Computed values

FeMn2B4 in Immm by DFT (r2SCAN) -> density 6.06 g/cm^3, energy relative to competing phases 89 meV/atom, cohesive energy (E_coh) 5.40 eV/atom, total DOS at the Fermi energy 0.34 per eV per atom
Co2V3SiN in Fd-3m by DFT (r2SCAN) -> density 6.93 g/cm^3, cohesive energy (E_coh) 5.47 eV/atom, total DOS at the Fermi energy 0.595 per eV per atom
TaTi2Gd5O14 in P1 by DFT (r2SCAN) -> density 7.56 g/cm^3, energy relative to competing phases 18 meV/atom, cohesive energy (E_coh) 7.11 eV/atom
CdSiP2 in Pna21 by DFT (r2SCAN) -> density 3.94 g/cm^3, energy relative to competing phases -111 meV/atom, cohesive energy (E_coh) 3.41 eV/atom; vs measured: CdSiP2 (chalcopyrite, I-42d): density 3.97 g/cm³ (pycnometric)
LaZn10Al in I41/amd by DFT (r2SCAN) -> density 7.16 g/cm^3, energy relative to competing phases 7 meV/atom, cohesive energy (E_coh) 2.11 eV/atom, total DOS at the Fermi energy 0.31 per eV per atom
MoNbTaB6 in P-6m2 by DFT (r2SCAN) -> density 8.86 g/cm^3, energy relative to competing phases 87 meV/atom, cohesive energy (E_coh) 6.93 eV/atom, total DOS at the Fermi energy 0.32 per eV per atom
InMo2Ti2 in I4/mmm by DFT (r2SCAN) -> density 7.86 g/cm^3, cohesive energy (E_coh) 4.78 eV/atom, total DOS at the Fermi energy 0.697 per eV per atom
TiMg2B6 in P6/mmm by DFT (r2SCAN) -> density 3.23 g/cm^3, energy relative to competing phases 18 meV/atom, cohesive energy (E_coh) 5.50 eV/atom, total DOS at the Fermi energy 0.21 per eV per atom
PN3H6F2 in R32 by r²SCAN+rVV10 -> density 1.80 g/cm^3, energy relative to competing phases 42 meV/atom, cohesive energy (E_coh) 3.75 eV/atom
Ba2Y2O5 in C2/m by DFT (r2SCAN) -> density 5.66 g/cm^3, energy relative to competing phases 56 meV/atom, cohesive energy (E_coh) 6.29 eV/atom
Al2MgSe4 in I-42m by r²SCAN+rVV10 -> density 3.76 g/cm^3, energy relative to competing phases 18 meV/atom, cohesive energy (E_coh) 4.01 eV/atom
α-V2O5 by r²SCAN+U+rVV10 -> density 3.49 g/cm^3, energy relative to competing phases 5 meV/atom; vs measured: density 3.357 g/cm³
Ga2Ir2RuHf in P-3m1 by r²SCAN+rVV10 -> density 15.13 g/cm^3, energy relative to competing phases 33 meV/atom, cohesive energy (E_coh) 6.48 eV/atom, total DOS at the Fermi energy 0.20 per eV per atom
Mg2Hf2C3N8 in R-3m by DFT (r2SCAN) -> density 5.18 g/cm^3, energy relative to competing phases 23 meV/atom, cohesive energy (E_coh) 6.15 eV/atom
VSc3B8 in P6/mmm by DFT (r2SCAN) -> density 4.01 g/cm^3, energy relative to competing phases 12 meV/atom, cohesive energy (E_coh) 6.40 eV/atom, total DOS at the Fermi energy 0.20 per eV per atom
BeTi3B5 in Pmma by DFT (r2SCAN) -> density 4.27 g/cm^3, cohesive energy (E_coh) 6.36 eV/atom, total DOS at the Fermi energy 0.195 per eV per atom
BiPbSe3 in Cm, without spin polarization by r²SCAN+rVV10 -> density 7.63 g/cm^3, cohesive energy (E_coh) 3.14 eV/atom, total DOS at the Fermi energy 0.339 per eV per atom
La16Al15SbO48 in R3 by DFT (r2SCAN) -> density 6.52 g/cm^3, energy relative to competing phases 56 meV/atom, cohesive energy (E_coh) 6.70 eV/atom
RbInSn3Ge2 in Cmc21 by DFT (r2SCAN) -> density 5.50 g/cm^3, energy relative to competing phases 39 meV/atom, cohesive energy (E_coh) 3.10 eV/atom
Pd2HoB2C in I4/mmm by DFT (r2SCAN) -> density 9.06 g/cm^3, energy relative to competing phases 91 meV/atom, total DOS at the Fermi energy 0.46 per eV per atom
ZnHg2 in Pnnm by DFT (r2SCAN) -> density 11.31 g/cm^3, cohesive energy (E_coh) 0.71 eV/atom, total DOS at the Fermi energy 0.265 per eV per atom
GaHgGeSi4As3 in P1 by r²SCAN+rVV10 -> density 5.08 g/cm^3, energy relative to competing phases 83 meV/atom, cohesive energy (E_coh) 3.68 eV/atom
NiSrO3 in C2/c by r²SCAN+U+rVV10 -> density 5.68 g/cm^3, energy relative to competing phases 45 meV/atom
Al4Ir8HfSc3 in Pm-3m by DFT (r2SCAN) -> density 13.47 g/cm^3, energy relative to competing phases 17 meV/atom, cohesive energy (E_coh) 6.68 eV/atom, total DOS at the Fermi energy 0.41 per eV per atom
Ti7HfBa8O24 in I4mm by DFT (r2SCAN) -> density 6.31 g/cm^3, energy relative to competing phases 6 meV/atom, cohesive energy (E_coh) 6.52 eV/atom
AlZn2Ag in R-3m by DFT (r2SCAN) -> density 7.12 g/cm^3, energy relative to competing phases 38 meV/atom, cohesive energy (E_coh) 2.35 eV/atom, total DOS at the Fermi energy 0.26 per eV per atom
CaTa2O6 in P42/mnm by DFT (r2SCAN) -> density 7.31 g/cm^3, energy relative to competing phases 75 meV/atom, cohesive energy (E_coh) 7.11 eV/atom
SnHgCs2Te4 in P4/nbm by r²SCAN+rVV10 -> density 5.87 g/cm^3, energy relative to competing phases -19 meV/atom, cohesive energy (E_coh) 2.70 eV/atom
Al2GaZn in P4/mmm by vdW-DF-cx -> density 4.85 g/cm^3, energy relative to competing phases 39 meV/atom, total DOS at the Fermi energy 0.36 per eV per atom
Zr3Sc in Pm-3m by DFT (r2SCAN) -> density 5.65 g/cm^3, energy relative to competing phases 80 meV/atom, cohesive energy (E_coh) 5.21 eV/atom, total DOS at the Fermi energy 1.51 per eV per atom
TiPrN2 in Pnma by DFT (r2SCAN) -> density 6.75 g/cm^3, total DOS at the Fermi energy 0.351 per eV per atom
TaKN2 in I-42d by SCAN -> density 5.69 g/cm^3